Calculated properties

| Formula | Space group | System | Theory | Calculated minimum direct band gap [eV] | expt. |
|---|---|---|---|---|---|
| Be2SSe | P-4m2 | - | r2SCAN0 | 4.614 | - |
| ilmenite-type CaSnO3 | - | (0001) biaxial strain, ε = +1% | HSE | 4.895 | - |
| defect chalcopyrite CdGa2Se4 | I-4 | - | r2SCANh | 2.498 | smallest direct gap = 2.5 eV (direct, photoconductivity) |
| cubic TaIrSi (tantalum iridium silicide) | F-43m | (001) biaxial strain, ε = -1.5% | GW (G0W0@HSE06) | 1.967 | - |
| rhombohedral KN3 (potassium nitride) | R-3m | - | DD-PBE0 | 8.055 | - |
| BaMg2AsSb | P3m1 | - | evGW0@r2SCAN | 1.978 | - |
| MgCdZn3Te5 | Imm2 | - | HSE | 2.159 | - |
| orthorhombic Ge5Si3 | Amm2 | - | HSE | 1.019 | - |
| CdInPS | R3m | +1.2% uniaxial strain along [0001] | HSE | 1.494 | - |
| trigonal Ba3OS2 | P-3m1 | +2.4% axial strain along [1-100] at fixed cross-section | B1WC | 3.219 | - |
| NaCaAlH6 | F-43m | on the lattice of NaSrAlH6 | EV93 | 2.981 | - |
| tetragonal BaO2 | I4/mmm | +0.75% [110] uniaxial strain | SCAN0 | 4.793 | - |